Computed values

crystal, system, method, remark, nearest-neighbor distance from adsorbate Mo to surface Mo [Å], minimum adsorbate–surface F–Mo distance [Å], minimum adsorbate–surface O–Mo distance [Å], Mo–F bond length in the adsorbate [Å], Mo–O bond length in the adsorbate [Å]
MoOF on C-precovered Mo(110) (8.9 C/nm²), 1.12 nm² cell, rev-vdW-DF2, "the surface itself rearranges; the layer rearranges into a higher form than its reference, and a lower one may exist; an adsorbed state may be short-lived; the layer has a lower arrangement that the search missed; may include a further rebuilding of the surface", 2.65, 2.17, 2.02, 2.49, 2.37